RbAgThS3 [#63] was studied in r2SCAN+rVV10, where its first-order pressure coefficient of the electronic gap equals -23.6 meV/GPa, its computed volume deformation potential of the band gap aV equals 0.74 eV, its computed hydrostatic deformation potential of the lowest direct gap (dE/d ln V) equals 0.48 eV and its modulus of hydrostatic compression equals 31.4 GPa. Within r2SCAN, Ca2N2Se [#2] is found to have a first-order pressure coefficient of the electronic gap of -21.5 meV/GPa, a computed volume deformation potential of the band gap aV of 1.25 eV, a computed hydrostatic deformation potential of the lowest direct gap (dE/d ln V) of 1.74 eV, a volume scaling exponent of the magnetic moment of 0.65 and a modulus of hydrostatic compression of 58.3 GPa. Within r2SCAN+rVV10, C11H13N2O5PZn [#4] is found to have a first-order pressure coefficient of the electronic gap of -50.9 meV/GPa, a computed volume deformation potential of the band gap aV of 0.93 eV, a computed hydrostatic deformation potential of the lowest direct gap (dE/d ln V) of 0.94 eV and a modulus of hydrostatic compression of 18.4 GPa. Within r2SCAN+U, Mn2V3O8 [#12] is found to have a first-order pressure coefficient of the electronic gap of -19.4 meV/GPa, a computed volume deformation potential of the band gap aV of 2.86 eV, a computed hydrostatic deformation potential of the lowest direct gap (dE/d ln V) of 2.80 eV, a volume scaling exponent of the magnetic moment of 0.24 and a modulus of hydrostatic compression of 147 GPa. Within r2SCAN+U, lithium manganese phosphate (LiMnPO4) [#63] is found to have a first-order pressure coefficient of the electronic gap of 16.1 meV/GPa, a computed volume deformation potential of the band gap aV of -1.82 eV, a computed hydrostatic deformation potential of the lowest direct gap (dE/d ln V) of -0.64 eV, a volume scaling exponent of the magnetic moment of 0.07 and a modulus of hydrostatic compression of 114 GPa. In experiments on GeO2 (amorphous), the bulk modulus is 23.9 GPa. Within r2SCAN, germanium dioxide (GeO2) [#9] is found to have a first-order pressure coefficient of the electronic gap of 30.3 meV/GPa, a computed volume deformation potential of the band gap aV of -0.75 eV, a computed hydrostatic deformation potential of the lowest direct gap (dE/d ln V) of -0.99 eV and a modulus of hydrostatic compression of 24.7 GPa. Within r2SCAN+rVV10, CrGeS3 [R-3] is found to have a first-order pressure coefficient of the electronic gap of 3.7 meV/GPa, a computed volume deformation potential of the band gap aV of -0.12 eV, a computed hydrostatic deformation potential of the lowest direct gap (dE/d ln V) of -0.28 eV, a volume scaling exponent of the magnetic moment of 0.16 and a modulus of hydrostatic compression of 33.2 GPa. Within r2SCAN, Ba5SrO6 [#12] is found to have a first-order pressure coefficient of the electronic gap of -38.1 meV/GPa, a computed volume deformation potential of the band gap aV of 2.96 eV, a computed hydrostatic deformation potential of the lowest direct gap (dE/d ln V) of 2.96 eV and a modulus of hydrostatic compression of 77.6 GPa. Within r2SCAN+rVV10, Fe2SeS [#99] is found to have a first-order pressure coefficient of the electronic gap of -70.1 meV/GPa, a computed volume deformation potential of the band gap aV of 1.79 eV, a computed hydrostatic deformation potential of the lowest direct gap (dE/d ln V) of 1.35 eV, a volume scaling exponent of the magnetic moment of 0.20 and a modulus of hydrostatic compression of 25.5 GPa. Within r2SCAN+rVV10, ZrI4 [C2/c] is found to have a first-order pressure coefficient of the electronic gap of -238 meV/GPa, a computed volume deformation potential of the band gap aV of 2.82 eV, a computed hydrostatic deformation potential of the lowest direct gap (dE/d ln V) of 2.82 eV and a modulus of hydrostatic compression of 11.8 GPa. Within r2SCAN, Ba4ZnTiTa2O12 [#123] is found to have a first-order pressure coefficient of the electronic gap of -18.0 meV/GPa, a computed volume deformation potential of the band gap aV of 2.92 eV and a modulus of hydrostatic compression of 163 GPa. Within r2SCAN+rVV10, BaLaAuS3 [#62] is found to have a first-order pressure coefficient of the electronic gap of -8.3 meV/GPa, a computed volume deformation potential of the band gap aV of 0.44 eV, a computed hydrostatic deformation potential of the lowest direct gap (dE/d ln V) of 0.44 eV and a modulus of hydrostatic compression of 52.7 GPa. Within r2SCAN+rVV10, K2MoS4 [Pnma] is found to have a first-order pressure coefficient of the electronic gap of -77.6 meV/GPa, a computed volume deformation potential of the band gap aV of 1.57 eV, a computed hydrostatic deformation potential of the lowest direct gap (dE/d ln V) of 1.57 eV and a modulus of hydrostatic compression of 20.3 GPa. Sb2TeS5 [#63] was studied in r2SCAN+rVV10, where its first-order pressure coefficient of the electronic gap equals -290 meV/GPa, its computed volume deformation potential of the band gap aV equals 6.06 eV, its computed hydrostatic deformation potential of the lowest direct gap (dE/d ln V) equals 5.11 eV and its modulus of hydrostatic compression equals 20.9 GPa. Na2PbBr4 [#65] was studied in r2SCAN+rVV10, where its first-order pressure coefficient of the electronic gap equals -20.0 meV/GPa, its computed volume deformation potential of the band gap aV equals 0.33 eV, its computed hydrostatic deformation potential of the lowest direct gap (dE/d ln V) equals 0.79 eV and its modulus of hydrostatic compression equals 16.5 GPa. Within r2SCAN, radium oxide (RaO) [#225] is found to have a first-order pressure coefficient of the electronic gap of -48.8 meV/GPa, a computed volume deformation potential of the band gap aV of 3.30 eV, a computed hydrostatic deformation potential of the lowest direct gap (dE/d ln V) of 3.30 eV and a modulus of hydrostatic compression of 67.5 GPa.